Computed values

crystal	symmetry	theory	result
C2H3AgN6O2	P2_1/c	r2SCAN+rVV10	mh* (DOS) 13 m0; effective valence band density of states (300 K) 1.2e+21 per cm³; energy separation between the two highest valence bands 0.00 eV
C14H10CdO6	P2/c	r2SCAN+rVV10	mh* (DOS) 7.1 m0; effective valence band density of states (300 K) 4.7e+20 per cm³; energy separation between the two highest valence bands 0.00 eV
leiteite (zinc metaarsenite)	-	r2SCAN+rVV10	mh* (DOS) 6.6 m0; effective valence band density of states (300 K) 4.3e+20 per cm³; energy separation between the two highest valence bands 0.00 eV
lead cyanamide (PbCN2)	Pnma	r2SCAN+rVV10	mh* (DOS) 4.8 m0; effective valence band density of states (300 K) 2.6e+20 per cm³; energy separation between the two highest valence bands 0.00 eV
FeSn2(BO3)2	C2/m	r2SCAN+U+rVV10	mh* (DOS) 13 m0; effective valence band density of states (300 K) 1.2e+21 per cm³; valence-band separation Ev1 − Ev2 within the VBM spin channel 0.62 eV
TlAlOS	Pca21	r2SCAN+rVV10	mh* (DOS) 3.1 m0; effective valence band density of states (300 K) 1.4e+20 per cm³; energy separation between the two highest valence bands 0.61 eV
YScBr6	C2	r2SCAN+rVV10	mh* (DOS) 4.0 m0; effective valence band density of states (300 K) 2e+20 per cm³; energy separation between the two highest valence bands 0.07 eV
C2H6O6P2Pu	P2_1/c	r2SCAN+rVV10	mh* (DOS) 7.7 m0; effective valence band density of states (300 K) 5.3e+20 per cm³; valence-band separation Ev1 − Ev2 within the VBM spin channel 0.00 eV; depth of the opposite-spin valence-band top below the VBM 1.03 eV
InRhBr6	C2	r2SCAN+rVV10	mh* (DOS) 5.1 m0; effective valence band density of states (300 K) 2.9e+20 per cm³; energy separation between the two highest valence bands 0.14 eV
Ra(H2PO2)2	Ccce	r2SCAN+rVV10	mh* (DOS) 2.8 m0; effective valence band density of states (300 K) 1.2e+20 per cm³; energy separation between the two highest valence bands 0.04 eV
Hg2AsCl	Pmma	r2SCAN+rVV10	mh* (DOS) 0.63 m0; effective valence band density of states (300 K) 1.3e+19 per cm³; energy separation between the two highest valence bands 0.22 eV
YPSe2S2	P-1	r2SCAN+rVV10	mh* (DOS) 2.2 m0; effective valence band density of states (300 K) 8.4e+19 per cm³; energy separation between the two highest valence bands 0.00 eV
Hg3TaSe2F6	C2/m	r2SCAN+rVV10	mh* (DOS) 2.6 m0; effective valence band density of states (300 K) 1e+20 per cm³; valence-band separation Ev1 − Ev2 within the VBM spin channel 2.30 eV
BiCuO2	P2_1/m	r2SCAN+rVV10	mh* (DOS) 3.5 m0; effective valence band density of states (300 K) 1.7e+20 per cm³; energy separation between the two highest valence bands 0.32 eV
PdTiSe2	C2/m	r2SCAN+rVV10	mh* (DOS) 2.2 m0; effective valence band density of states (300 K) 8.1e+19 per cm³; energy separation between the two highest valence bands 0.19 eV
CuTaPS5	P-1	r2SCAN+rVV10	mh* (DOS) 3.3 m0; effective valence band density of states (300 K) 1.5e+20 per cm³; energy separation between the two highest valence bands 0.23 eV